Simulation summary

Crystal & Space group & Theory & Shear modulus G [GPa] & E-modulus [GPa] \\
\hline
YReSi & Pnma & r2SCAN & 81 & 201 \\
beta-AgGaO$_{2}$ & - & r2SCAN & 16 & 45 \\
Ti$_{4}$Re & I4/m, No. 87 & PBE & 59 & 155 \\
LiLaSn$_{2}$ & Cmcm, No. 63 & r2SCAN & 29 & 75 \\
Co$_{2}$Be$_{2}$Si & I4/mmm, No. 139 & r2SCAN & 100 & 259 \\
Fe$_{2}$BP$_{3}$O$_{12}$ & P6$_{3}$/m, No. 176 & r2SCAN+U & 47 & 117 \\
low-cristobalite GaPO$_{4}$ & - & r2SCAN & 25.2 & 52.5 \\
TbB$_{3}$O$_{6}$ & R3, No. 146 & PBE & 90.6 & 229 \\